Relaxed structures from a DFT study of the reaction Ge-Se + H2S → Ge-SH + H-Se of one molecule with one Ge-Se bond in amorphous GeSe2

They can include metastable forms, forms that only their symmetry keeps from distorting, and reference structures, such as a clean host or a free molecule. Many lattices were held, and may come from another functional. Learned potentials proposed many of the starting structures, and made any amorphous part.

A cell of the film after the reaction (34 Ge, 2 H, 1 S and 68 Se atoms), relaxed in r2SCAN+rVV10:
105
Lattice="14.4688 0.1733 -0.3084 0.1747 14.6776 0.3222 -0.3135 0.3205 15.156" pbc="T T T"
Ge 10.164 3.652 0.09
Se 3.945 7.542 0.367
Se 11.585 8.987 0.614
Ge 2.363 9.28 0.562
Se 6.48 12.37 0.567
Ge 1.387 3.68 0.711
Ge 4.907 14.255 0.847
Se 12.217 4.565 0.901
Ge 6.732 2.926 1.266
Se 14.39 12.892 1.395
Ge 14.306 0.568 1.505
Se 8.192 9.796 1.575
Se 10.152 13.026 1.627
Se 12.102 1.367 1.939
Se 9.028 2.799 1.982
Se 5.919 5.061 2.053
Se 5.548 1.121 2.209
Ge 10.165 8.609 2.496
Se 1.344 9.399 2.704
Ge 5.633 11.83 2.688
Se 9.414 6.414 2.823
Se 3.739 13.181 2.761
H 1.757 5.315 2.858
Se 5.212 9.474 2.909
Se 1.466 3.877 3.047
Ge 11.574 5.449 2.988
Ge 9.04 11.549 3.102
Se 13.27 7.084 3.213
Ge 11.379 14.144 3.315
S 1.082 0.591 3.649
Ge 3.204 9.542 4.148
Ge 6.158 4.615 4.379
Se 10.414 10.037 4.364
Se 7.256 12.361 4.389
Se 12.913 12.904 4.638
H 0.272 14.732 4.731
Se 7.369 2.613 4.816
Se 11.516 3.876 4.769
Se 9.885 14.867 5.007
Se 4.088 4.016 5.428
Se 2.663 11.504 5.373
Se 14.313 9.653 5.539
Se 7.126 6.467 5.64
Ge 13.292 7.516 5.558
Se 3.456 7.684 5.576
Ge 5.438 2.212 6.146
Se 4.751 14.703 6.226
Ge 11.498 13.774 6.366
Ge 10.588 5.25 6.494
Se 11.114 7.544 6.488
Ge 1.57 8.218 6.924
Se 8.29 5.223 7.202
Se 10.428 11.8 7.189
Se 0.373 6.19 7.278
Se 12.434 0.579 7.437
Ge 3.133 11.304 7.691
Se 5.505 11.478 7.924
Se 2.217 2.264 7.994
Ge 10.356 1.825 8.053
Se 1.731 13.185 8.166
Ge 3.458 14.815 8.232
Se 11.749 4.054 8.258
Se 6.125 2.491 8.388
Se 4.035 5.726 8.852
Se 2.272 9.403 8.861
Se 12.804 9.342 8.98
Ge 4.041 3.356 9.102
Ge 9.706 12.285 9.386
Se 8.042 13.957 9.719
Se 8.788 10.178 9.926
Ge 5.956 12.757 9.881
Se 9.805 6.943 10.202
Se 10.875 1.288 10.415
Se 4.396 14.439 10.394
Ge 11.128 5.005 10.488
Se 11.624 12.93 10.625
Ge 11.916 7.929 10.664
Ge 12.82 10.906 10.756
Se 7.786 3.66 10.959
Ge 3.894 5.575 11.234
Se 13.174 5.984 11.154
Se 3.766 3.213 11.452
Se 0.525 11.605 11.466
Ge 10.008 3.09 11.586
Se 2.134 6.987 11.921
Se 5.726 11.563 11.919
Ge 7.937 10.796 12.056
Se 11.833 9.515 12.417
Se 5.647 6.494 12.569
Ge 7.168 4.723 12.99
Se 7.975 8.823 13.364
Se 9.326 12.174 13.469
Se 3.553 0.425 13.712
Se 10.561 2.285 13.741
Ge 0.5 11.436 13.82
Se 6.32 2.833 14.099
Se 8.965 5.822 14.088
Ge 2.263 6.391 14.239
Se 13.288 13.124 14.332
Se 0.071 9.173 14.477
Se 3.12 4.221 14.652
Ge 9.333 10.193 14.725
Se 2.67 11.683 14.721
Se 0.052 6.016 15.031
Se 0.4 1.853 15.114

A cell of the film after the gas was taken out (34 Ge and 68 Se atoms), relaxed in r2SCAN+rVV10:
102
Lattice="14.4688 0.1733 -0.3084 0.1747 14.6776 0.3222 -0.3135 0.3205 15.156" pbc="T T T"
Ge 10.162 3.689 0.032
Ge 1.481 3.245 0.311
Se 0.727 5.516 0.46
Se 4.119 7.555 0.519
Se 6.328 12.498 0.525
Se 11.566 9.058 0.558
Ge 2.437 9.211 0.578
Ge 14.347 0.925 0.84
Se 12.178 4.728 0.803
Ge 4.778 14.388 0.916
Ge 6.808 2.908 1.195
Se 8.195 9.959 1.517
Se 10.309 13.102 1.53
Se 0.262 13.036 1.58
Se 12.227 1.491 1.813
Se 9.081 2.826 1.946
Se 6.051 5.087 1.905
Se 5.634 1.158 2.227
Se 1.53 1.99 2.335
Ge 10.145 8.738 2.447
Se 1.374 9.508 2.678
Ge 5.62 11.978 2.708
Se 9.374 6.553 2.791
Ge 11.527 5.555 2.92
Se 3.701 13.304 2.852
Se 5.264 9.625 3.016
Ge 9.104 11.715 3.02
Se 13.273 7.135 3.176
Ge 11.596 14.228 3.188
Ge 6.122 4.611 4.237
Ge 3.202 9.638 4.169
Se 10.42 10.171 4.309
Se 7.334 12.59 4.293
Se 9.901 0.274 4.54
Se 13.144 13.057 4.547
Se 11.477 3.973 4.699
Se 7.308 2.62 4.779
Se 3.947 4.002 5.048
Se 2.599 11.566 5.415
Ge 13.265 7.587 5.519
Se 14.285 9.727 5.522
Se 7.022 6.436 5.598
Se 3.422 7.75 5.562
Ge 5.282 2.29 5.997
Se 4.662 14.749 6.183
Ge 11.675 13.876 6.256
Ge 10.564 5.337 6.438
Se 11.073 7.633 6.416
Ge 1.536 8.286 6.907
Se 8.266 5.232 7.13
Se 10.588 11.906 7.108
Se 0.325 6.266 7.266
Se 12.546 0.678 7.385
Ge 3.13 11.348 7.716
Se 2.1 2.287 7.925
Se 5.512 11.543 7.854
Ge 10.439 1.874 7.984
Se 5.974 2.757 8.204
Se 11.754 4.159 8.21
Ge 3.422 14.88 8.217
Se 1.74 13.205 8.279
Se 3.756 5.82 8.937
Se 2.256 9.442 8.86
Ge 3.871 3.443 9.038
Se 12.834 9.321 8.99
Ge 9.814 12.373 9.297
Se 8.12 14.032 9.61
Se 8.882 10.269 9.845
Ge 6.021 12.848 9.779
Se 9.818 6.993 10.187
Se 10.958 1.336 10.347
Se 4.506 14.569 10.322
Ge 11.107 5.033 10.47
Se 11.727 12.972 10.581
Ge 11.937 7.941 10.698
Ge 12.866 10.914 10.74
Se 7.759 3.605 10.855
Ge 3.744 5.534 11.317
Se 13.137 5.972 11.258
Se 3.695 3.163 11.386
Ge 9.988 3.09 11.517
Se 0.592 11.526 11.498
Se 5.786 11.655 11.816
Ge 7.995 10.882 11.965
Se 2.053 6.909 12.222
Se 11.878 9.554 12.431
Se 5.591 6.398 12.58
Ge 7.145 4.642 12.9
Se 7.983 8.915 13.287
Se 9.348 12.266 13.405
Se 10.45 2.274 13.686
Ge 0.536 11.314 13.845
Se 14.161 2.352 13.903
Se 3.151 0.674 13.965
Se 6.44 2.716 14.044
Se 8.898 5.81 13.999
Se 13.314 12.964 14.437
Ge 2.475 6.26 14.511
Se 0.161 9.025 14.485
Se 3.305 4.024 14.556
Ge 9.328 10.286 14.66
Se 2.713 11.604 14.701

A cell of the film with the gas or its products, at a minimum along the reaction's path (34 Ge, 2 H, 1 S and 68 Se atoms), relaxed in r2SCAN+rVV10:
105
Lattice="14.4029 -0.4137 -0.1666 -0.4284 14.7986 0.2895 -0.1702 0.2859 14.8278" pbc="T T T"
Ge 5.491 6.751 0.265
Se 8.778 5.426 0.499
Se 5.351 4.372 0.574
Se 9.058 12.752 0.819
Se 0.68 12.824 0.915
Se 9.575 1.937 0.977
Se 5.662 11.455 0.982
Ge 6.876 13.434 1.316
Se 12.506 4.941 1.542
Ge 3.309 8.069 1.87
Se 13.626 8.688 2.276
Se 1.831 6.34 2.535
Se 5.575 7.698 2.471
Se 2.503 10.189 2.522
Se 0.681 1.382 2.675
Ge 5.048 4.266 2.936
Se 7.393 -0.094 3.025
Ge 12.443 6.766 3.047
Ge 4.421 11.485 2.989
Se 11.608 -0.182 3.13
Se 4.519 1.926 3.225
Se 3.333 13.559 3.307
Se 7.135 4.706 3.984
Ge 2.304 1.98 4.226
Ge 3.243 5.416 4.161
Se 10.438 7.406 4.193
Ge 13.778 -0.114 4.381
Se -0.317 12.707 4.445
Se 5.996 10.97 4.711
Se 13.607 5.947 4.97
Ge 10.334 0.033 5.064
S 1.58 8.622 5.184
Ge 1.82 13.243 5.19
Ge 6.68 13.216 5.152
Se 9.225 2.178 5.304
Se 11.245 3.53 5.324
Ge 6.363 1.73 5.371
Se 1.874 3.972 5.412
H 2.352 9.686 5.509
Se 4.29 6.786 5.776
Ge 12.016 7.388 6.014
Se 12.622 9.706 6.016
Se 8.857 12.78 5.967
Se 2.307 0.517 6.095
Ge 6.064 5.172 6.075
Se 3.104 11.646 6.436
H 1.387 8.285 6.476
Se 5.329 14.383 6.69
Se 12.021 0.421 6.858
Se 5.379 3.139 7.096
Se 7.859 6.28 7.18
Ge 11.636 4.167 7.61
Ge -0.37 10.667 8.034
Se 13.836 3.401 8.094
Se 11.439 6.5 8.118
Se 5.018 8.921 8.223
Se 2.021 10.723 8.326
Se 1.573 6.714 8.383
Se -0.31 13.009 8.434
Se 10.44 11.469 8.658
Ge 11.914 13.267 8.665
Ge 10.625 1.019 8.817
Se 8.51 0.001 8.898
Ge 6.683 7.327 8.937
Se 6.61 11.423 9.101
Se 10.071 3.282 9.158
Ge 3.567 7.516 9.466
Se 13.272 9.152 9.809
Ge 8.588 12.551 9.762
Se 2.263 0.283 10.092
Se 5.178 5.879 10.09
Se 12.193 -0.074 10.245
Ge 0.495 7.845 10.198
Se 8.516 8.233 10.151
Se 2.345 4.066 10.398
Ge -0.004 4.354 10.529
Ge 7.295 10.109 10.991
Se 2.474 8.69 11.21
Se 5.463 14.816 11.194
Se 13.605 5.929 11.345
Ge 1.763 2.082 11.571
Se 13.939 2.276 11.996
Se 8.685 11.761 12.005
Se 13.749 12.871 12.18
Ge 3.294 14.54 12.168
Se 9.442 0.518 12.313
Se 7.094 3.429 12.466
Se 5.597 9.366 12.46
Ge 7.131 1.042 12.641
Se 3.195 12.249 12.816
Se 10.885 4.342 12.89
Se 3.052 1.399 13.442
Se 7.004 7.65 13.517
Se 11.26 8.056 13.647
Ge 0.976 12.124 13.63
Se 0.431 9.784 13.723
Ge 8.877 3.714 14.017
Se 3.275 7.994 14.358
Ge 12.884 13.039 14.396
Ge 10.119 0.322 14.575
Ge 10.911 5.954 14.634
Se 12.492 0.387 14.674
Se 6.068 0.717 14.718
Se 11.361 11.267 14.764
Ge 12.821 9.396 14.858

A cell of the film with the gas or its products, at a minimum along the reaction's path (34 Ge, 2 H, 1 S and 68 Se atoms), relaxed in r2SCAN+rVV10:
105
Lattice="14.4029 -0.4137 -0.1666 -0.4284 14.7986 0.2895 -0.1702 0.2859 14.8278" pbc="T T T"
Ge 5.46 6.843 0.329
Se 8.815 5.341 0.44
Se 5.243 4.459 0.569
Se 9.031 12.627 0.81
Se 9.612 1.852 0.938
Se 0.696 12.584 0.887
Se 5.562 11.356 1.011
Se 12.636 4.874 1.273
Ge 6.847 13.322 1.315
Ge 3.385 8.124 2.113
Se 13.497 8.64 2.119
Se 5.667 7.683 2.571
Se 0.686 1.415 2.677
Se 1.828 6.48 2.788
Ge 12.368 6.653 2.8
Ge 5.038 4.255 2.933
Ge 4.477 11.47 3.106
Se 4.529 1.916 3.203
Se 2.578 10.059 3.163
Se 3.453 13.572 3.288
Se 7.024 14.639 3.293
Se 11.231 14.492 3.366
Se 10.206 6.989 3.787
Se 7.152 4.665 3.951
Ge 2.32 1.945 4.235
Ge 3.277 5.369 4.248
Se -0.14 12.652 4.228
Ge 13.838 -0.263 4.302
Se 6.151 10.954 4.717
Se 13.532 6.131 4.802
Ge 10.431 -0.046 5.035
Se 9.341 2.114 5.236
Se 11.374 3.418 5.242
Ge 1.955 13.206 5.156
Ge 6.772 13.192 5.172
Ge 6.437 1.717 5.33
Se 1.901 3.919 5.471
Ge 11.639 7.251 5.707
Se 4.373 6.744 5.822
Se 11.507 9.604 6.017
Se 8.934 12.759 6.037
Se 2.348 0.456 6.091
Ge 6.144 5.132 6.074
S 0.494 9.419 6.232
Se 3.117 11.639 6.612
Se 5.448 14.393 6.708
Se 12.13 0.328 6.8
H 1.554 9.622 7.035
Se 5.453 3.111 7.081
Se 7.927 6.262 7.16
Ge 13.43 9.962 7.374
Ge 11.739 4.083 7.525
Se -0.434 12.721 7.807
Se 11.418 6.421 7.905
Se 13.934 3.338 8.038
Se 1.716 6.755 8.206
Se 5.1 8.894 8.266
Ge 12.041 13.179 8.626
Ge 10.77 0.947 8.78
Se 10.499 11.451 8.831
Se 3.171 12.51 8.767
Ge 6.75 7.283 8.94
Se 8.618 -0.003 8.956
Se 10.18 3.206 9.076
Se 6.719 11.376 9.07
H 1.906 11.898 9.237
Ge 3.639 7.446 9.455
Se 13.457 9.277 9.643
Ge 8.624 12.546 9.843
Se 2.199 0.364 10.026
Se 5.252 5.794 10.039
Ge 0.537 7.828 9.988
Se 12.427 -0.077 10.167
Se 8.559 8.174 10.203
Se 2.352 4.123 10.471
Ge -0.006 4.359 10.473
Se 13.48 5.972 11.048
Ge 7.309 10.065 10.981
Se 5.446 14.806 11.115
Se 2.473 8.52 11.206
Ge 1.728 2.111 11.586
Se 13.902 2.335 11.992
Se 8.596 11.738 12.082
Se 13.83 12.922 12.148
Ge 3.259 14.544 12.069
Se 9.462 0.426 12.303
Se 5.559 9.315 12.393
Se 7.068 3.324 12.471
Ge 7.137 0.941 12.606
Se 3.197 12.224 12.643
Se 10.839 4.257 12.749
Se 3.038 1.345 13.414
Se 6.924 7.609 13.487
Se 11.174 8.007 13.512
Se 0.349 9.719 13.486
Ge 0.997 12.04 13.529
Ge 8.889 3.617 13.971
Ge 12.924 12.954 14.355
Ge 10.915 5.878 14.477
Ge 10.12 0.2 14.57
Se 3.256 8.233 14.575
Se 11.339 11.223 14.573
Se 12.503 0.287 14.655
Se 6.062 0.595 14.676
Ge 12.775 9.341 14.677

A cell of the film after the reaction (34 Ge, 2 H, 1 S and 68 Se atoms), relaxed in r2SCAN+rVV10:
105
Lattice="14.4029 -0.4137 -0.1666 -0.4284 14.7986 0.2895 -0.1702 0.2859 14.8278" pbc="T T T"
Ge 5.437 6.803 0.282
Se 8.83 5.358 0.445
Se 5.265 4.418 0.554
Se 9.067 12.637 0.805
Se 0.646 12.58 0.86
Se 9.609 1.856 0.95
Se 5.621 11.349 0.964
Se 12.675 4.95 1.313
Ge 6.881 13.328 1.297
Ge 3.342 8.093 2.037
Se 13.454 8.768 2.069
Se 5.626 7.68 2.509
Se 0.742 1.302 2.705
Se 1.814 6.421 2.719
Ge 12.415 6.76 2.817
Ge 5.044 4.252 2.921
Se 7.493 -0.157 2.988
Se 2.566 10.067 3.036
Ge 4.495 11.45 3.035
Se 4.58 1.909 3.229
Se 3.481 13.558 3.233
Se 11.283 14.476 3.397
Se 10.263 7.035 3.838
Se 7.152 4.716 3.931
Ge 3.26 5.353 4.22
Ge 2.361 1.904 4.252
Se -0.063 12.572 4.309
Ge 13.884 -0.314 4.372
Se 6.178 10.956 4.656
Se 13.674 6.406 4.796
Ge 10.435 -0.027 5.028
Ge 6.779 13.199 5.149
Se 9.367 2.159 5.165
Se 11.455 3.403 5.226
Ge 2.051 13.176 5.154
Ge 6.505 1.743 5.327
Se 1.893 3.895 5.445
H 0.484 10.428 5.649
Ge 11.707 7.348 5.732
Se 4.331 6.75 5.793
Ge 6.139 5.176 6.049
Se 8.93 12.783 6.043
Se 2.406 0.419 6.107
Se 11.51 9.687 6.097
Se 3.355 11.647 6.5
S 0.737 9.59 6.69
Se 5.467 14.432 6.677
Se 12.086 0.343 6.844
Se 5.495 3.135 7.059
Se 7.905 6.327 7.138
Ge 11.748 4.101 7.5
Ge 13.381 9.999 7.541
Se 13.915 12.333 7.822
Se 11.435 6.433 7.895
Se 13.928 3.331 8.04
Se 1.634 6.735 8.247
Se 5.048 8.93 8.204
Se 2.976 12.184 8.727
Ge 11.943 13.2 8.678
Ge 10.726 0.996 8.8
Se 8.57 0.058 8.946
Ge 6.703 7.341 8.905
Se 10.404 11.472 8.883
Se 10.156 3.26 9.043
H 1.862 11.232 8.955
Se 6.629 11.437 9.065
Ge 3.586 7.497 9.411
Se 13.253 9.166 9.741
Ge 8.53 12.603 9.856
Se 2.23 0.293 9.998
Se 5.207 5.852 10.01
Ge 0.488 7.839 10.039
Se 12.35 -0.054 10.205
Se 8.507 8.248 10.166
Se 2.384 4.07 10.393
Ge 0.032 4.341 10.469
Ge 7.231 10.111 10.965
Se 13.542 5.923 11.146
Se 5.453 14.823 11.109
Se 2.448 8.611 11.159
Ge 1.769 2.069 11.528
Se 13.962 2.302 11.977
Se 8.463 11.806 12.098
Se 13.868 12.971 12.109
Ge 3.277 14.507 12.059
Se 9.461 0.441 12.303
Se 5.508 9.307 12.384
Se 7.089 3.344 12.474
Ge 7.137 0.959 12.607
Se 3.206 12.2 12.672
Se 10.879 4.249 12.794
Se 3.056 1.328 13.379
Se 6.9 7.608 13.45
Se 11.196 7.986 13.46
Se 0.353 9.728 13.469
Ge 0.988 12.046 13.508
Ge 8.906 3.63 13.985
Ge 12.906 12.978 14.292
Se 11.306 11.245 14.391
Ge 10.939 5.893 14.504
Se 3.214 8.146 14.503
Ge 10.132 0.218 14.569
Se 12.512 0.303 14.646
Ge 12.749 9.381 14.614
Se 6.066 0.593 14.674

A cell of the film after the gas was taken out (34 Ge and 68 Se atoms), relaxed in r2SCAN+rVV10:
102
Lattice="14.4029 -0.4137 -0.1666 -0.4284 14.7986 0.2895 -0.1702 0.2859 14.8278" pbc="T T T"
Ge 5.487 6.684 0.318
Se 5.374 4.298 0.644
Se 8.81 5.44 0.559
Se 9.106 12.765 0.824
Se 0.705 12.857 0.863
Se 9.573 1.946 1.001
Se 5.764 11.356 0.958
Ge 6.898 13.387 1.279
Se 12.54 4.957 1.636
Ge 3.321 7.973 1.973
Se 13.708 8.705 2.263
Se 5.591 7.624 2.53
Se 0.741 1.465 2.607
Se 2.547 10.125 2.553
Se 1.799 6.363 2.813
Ge 4.479 11.444 2.939
Ge 5.058 4.178 3.004
Se 11.526 0.041 3.105
Ge 12.521 6.818 3.104
Se 3.3 13.481 3.099
Se 4.596 1.827 3.303
Se 6.925 14.625 3.297
Se 13.814 12.434 3.898
Se 7.128 4.665 4.063
Ge 2.347 1.807 4.242
Se 10.521 7.469 4.236
Ge 13.744 -0.025 4.275
Ge 3.248 5.252 4.291
Se 5.959 10.921 4.739
Ge 1.627 12.984 4.811
Se 13.769 6.155 5.03
Ge 10.296 0.12 5.077
Ge 6.691 13.142 5.142
Se 9.164 2.245 5.367
Se 11.226 3.575 5.361
Ge 6.378 1.616 5.472
Se 1.93 3.749 5.538
Se 2.199 10.773 5.673
Se 2.27 0.124 5.949
Se 4.29 6.657 5.878
Se 8.895 12.819 5.95
Ge 12.086 7.476 6.066
Se 12.7 9.785 6.085
Ge 6.1 5.091 6.177
Se 5.277 14.241 6.675
Se 12.004 0.461 6.862
Se 5.42 3.056 7.19
Se 7.872 6.259 7.243
Ge 11.632 4.231 7.627
Se 2.048 10.822 8.002
Se 13.832 3.463 8.083
Se 11.457 6.568 8.149
Ge -0.355 10.709 8.147
Se 5.048 8.957 8.196
Se 1.546 6.923 8.286
Se -0.336 13.072 8.353
Se 10.427 11.507 8.715
Ge 11.898 13.309 8.68
Ge 10.63 1.074 8.834
Se 8.517 0.039 8.903
Ge 6.676 7.359 8.964
Se 6.598 11.453 9.149
Se 10.081 3.336 9.192
Ge 3.554 7.586 9.427
Ge 8.572 12.591 9.81
Se 13.268 9.236 9.923
Se 2.278 0.334 10.069
Se 5.14 5.925 10.084
Ge 0.511 7.936 10.2
Se 8.503 8.259 10.195
Se 12.199 -0.02 10.253
Se 2.36 4.127 10.318
Ge 0.016 4.422 10.504
Se 5.911 0.095 10.883
Ge 7.278 10.132 11.039
Se 2.507 8.747 11.206
Se 13.655 5.988 11.347
Ge 1.801 2.154 11.525
Se 13.988 2.344 11.982
Se 8.651 11.8 12.057
Se 13.736 12.89 12.143
Ge 3.317 14.602 12.142
Se 9.45 0.554 12.326
Se 7.103 3.471 12.508
Se 5.587 9.351 12.506
Ge 7.14 1.08 12.65
Se 3.225 12.309 12.782
Se 10.921 4.363 12.957
Se 3.085 1.477 13.404
Se 6.987 7.627 13.568
Ge 0.997 12.167 13.578
Se 11.295 8.058 13.706
Se 0.482 9.817 13.713
Ge 8.895 3.741 14.053
Ge 12.892 13.055 14.374
Se 3.237 7.89 14.455
Ge 10.136 0.348 14.585
Se 12.51 0.407 14.667
Se 6.062 0.672 14.708
Ge 10.955 5.963 14.714
Se 11.387 11.271 14.761
Ge 12.878 9.428 14.854

A cell of the film with the gas or its products, at a minimum along the reaction's path (34 Ge, 2 H, 1 S and 68 Se atoms), relaxed in r2SCAN+rVV10:
105
Lattice="14.85 -0.4396 0.6758 -0.4417 14.331 0.0771 0.707 0.0677 14.2996" pbc="T T T"
H 3.219 10.52 0.622
Se 2.796 3.966 0.718
Se 6.686 3.373 0.802
Se 13.329 5.998 0.847
Se 0.334 9.492 1.041
Ge 4.444 2.189 1.192
Se 10.246 3.276 1.42
Ge 12.963 8.259 1.453
S 3.644 9.814 1.701
Se 8.41 9.693 2.005
Se 3.647 13.396 2.206
Ge 12.139 4.496 2.265
Ge 13.043 1.079 2.495
Se 6.17 6.886 2.502
H 2.884 10.573 2.519
Ge 5.734 11.93 2.491
Ge 8.642 7.231 2.671
Ge 6.178 4.575 2.799
Se 14.012 3.193 2.882
Se 10.761 0.789 3.134
Ge 0.773 8.64 3.226
Se 11.65 8.841 3.342
Se 1.445 1.513 3.423
Se 3.954 4.042 3.561
Se 2.918 7.651 3.607
Se 6.705 13.986 3.643
Se 14.123 13.899 3.673
Se 10.542 12.843 3.968
Se 7.755 3.622 4.293
Se 10.968 5.113 4.253
Se 14.429 6.282 4.61
Se 0.561 10.562 4.613
Ge 12.231 7.037 4.752
Ge 8.445 13.204 5.017
Se 4.161 11.36 5.08
Se 8.058 7.511 5.371
Ge 0.94 2.01 5.737
Ge 4.274 3.576 5.861
Se 2.506 7.574 5.912
Se 8.168 11.019 5.881
Ge 7.539 5.225 5.994
Ge 2.403 9.957 6.013
Se 5.152 1.545 6.505
Se 9.358 0.538 6.602
Se 13.463 2.104 6.555
Se 2.01 3.951 6.596
Ge 5.968 11.174 6.675
Se 1.228 14.269 6.751
Se 11.839 7.889 6.92
Se 5.406 5.37 6.996
Ge 9.6 7.246 7.228
Se 5.475 8.982 7.34
Se 9.267 4.921 7.593
Se 5.548 13.093 7.983
Se 2.015 10.912 8.132
Se 12.479 13.039 8.158
Se 0.311 7.28 8.349
Ge 8.005 -0.082 8.446
Ge 13.108 1.003 8.623
Ge 5.101 2.592 8.793
Ge 1.484 0.367 8.985
Se 9.078 8.6 9.105
Ge 0.353 9.545 9.178
Se 7.295 1.817 9.636
Se 11.133 1.868 9.595
Se 3.814 7.013 9.605
Ge 5.661 8.526 9.654
Se 12.918 9.827 9.761
Se 3.701 0.436 9.934
Se 7.551 7.158 10.139
Se 14.81 1.65 10.185
Ge 13.11 12.142 10.224
Se 8.636 12.853 10.16
Se 0.441 6.089 10.376
Se 5.693 10.753 10.393
Se 0.456 12.847 10.399
Ge 10.622 0.024 11.042
Se 11.929 7.058 11.206
Ge 2.188 7.48 11.224
Se 2.355 3.565 11.412
Se 1.144 9.57 11.413
Se 5.837 4.577 11.735
Se 9.06 4.251 11.804
Se 11.888 13.011 12.037
Ge 3.262 1.49 12.085
Se 9.576 9.901 12.315
Se 12.834 3.706 12.533
Ge 11.034 5.259 12.474
Ge 5.571 10.731 12.74
Ge 3.812 4.818 12.866
Se 3.426 11.749 12.896
Se 5.476 1.118 13.022
Ge 11.227 8.378 13.04
Se 9.881 0.885 13.15
Ge 7.52 5.467 13.342
Se 2.889 6.959 13.382
Se 6.16 8.6 13.632
Se 2.084 0.304 13.774
Ge 11.841 2.053 13.901
Se 7.183 12.091 13.919
Se 12.826 9.785 14.079
Ge 8.147 9.862 14.203
Ge 3.792 13.643 14.263
Se 10.513 6.598 14.443
Se 13.689 0.655 14.453

A cell of the film with the gas or its products, at a minimum along the reaction's path (34 Ge, 2 H, 1 S and 68 Se atoms), relaxed in r2SCAN+rVV10:
105
Lattice="14.85 -0.4396 0.6758 -0.4417 14.331 0.0771 0.707 0.0677 14.2996" pbc="T T T"
Se 2.812 4.066 0.717
Se 6.686 3.326 0.802
Se 13.312 6.015 0.821
Se 0.332 9.498 0.976
Ge 4.397 2.223 1.18
Se 10.226 3.3 1.405
Ge 12.953 8.282 1.403
S 3.632 10.031 1.528
Se 8.373 9.746 1.996
Ge 12.118 4.527 2.249
Se 3.69 13.501 2.228
H 4.324 9.213 2.34
Ge 5.746 12.01 2.447
Ge 13.028 1.11 2.477
Se 6.216 6.855 2.472
Ge 8.679 7.287 2.643
H 2.983 10.609 2.564
Ge 6.221 4.545 2.795
Se 13.989 3.225 2.881
Se 10.75 0.811 3.12
Ge 0.748 8.633 3.155
Se 11.641 8.904 3.282
Se 1.434 1.549 3.393
Se 2.818 7.487 3.507
Se 14.556 -0.401 3.571
Se 3.992 4.034 3.561
Se 6.741 14.031 3.636
Se 10.559 12.872 3.963
Se 10.928 5.172 4.219
Se 7.778 3.598 4.313
Se 0.64 10.582 4.502
Se 14.362 6.333 4.604
Ge 12.173 7.11 4.721
Se 4.216 11.362 5.05
Ge 8.463 13.218 5.017
Se 8.025 7.513 5.35
Ge 0.935 2.029 5.71
Se 2.549 7.566 5.828
Ge 4.284 3.562 5.865
Ge 2.446 9.951 5.932
Se 8.196 11.031 5.883
Ge 7.548 5.223 5.993
Se 5.153 1.531 6.515
Se 13.459 2.126 6.537
Se 9.36 0.552 6.606
Se 2.015 3.964 6.571
Ge 5.994 11.178 6.677
Se 1.229 14.288 6.714
Se 11.772 7.999 6.871
Se 5.419 5.35 7.004
Ge 9.554 7.3 7.22
Se 5.477 8.995 7.35
Se 9.275 4.969 7.602
Se 2.008 10.892 8.049
Se 5.559 13.079 8.005
Se 12.475 13.052 8.115
Se 0.295 7.269 8.294
Ge 8.009 -0.079 8.448
Ge 13.104 1.012 8.598
Ge 5.105 2.591 8.8
Ge 1.488 0.376 8.949
Se 9.039 8.655 9.1
Ge 0.342 9.538 9.109
Se 7.296 1.815 9.645
Se 11.133 1.87 9.585
Se 3.805 7.001 9.555
Ge 5.627 8.544 9.667
Se 12.906 9.829 9.71
Se 3.692 0.439 9.934
Se 8.642 12.849 10.15
Se 14.812 1.651 10.159
Se 7.538 7.201 10.157
Ge 13.112 12.142 10.174
Se 0.41 6.096 10.331
Se 0.469 12.829 10.328
Se 5.532 10.749 10.456
Ge 10.631 0.018 11.027
Se 11.895 7.075 11.174
Ge 2.17 7.482 11.159
Se 1.144 9.581 11.338
Se 2.342 3.574 11.408
Se 5.835 4.587 11.72
Se 9.051 4.251 11.794
Se 11.919 13.021 12.003
Ge 3.244 1.498 12.083
Se 9.556 9.946 12.304
Se 12.819 3.726 12.519
Ge 11.018 5.276 12.454
Ge 3.805 4.843 12.838
Ge 5.47 10.718 12.815
Se 5.45 1.117 13.02
Ge 11.204 8.407 13.005
Se 3.339 11.744 13.002
Se 9.877 0.883 13.13
Se 2.881 6.991 13.319
Ge 7.513 5.44 13.35
Se 6.16 8.592 13.662
Se 2.061 0.349 13.793
Ge 11.822 2.074 13.885
Se 7.136 12.112 13.885
Se 12.824 9.805 14.022
Ge 8.124 9.898 14.189
Ge 3.759 13.662 14.295
Se 13.676 0.685 14.436
Se 10.493 6.632 14.416
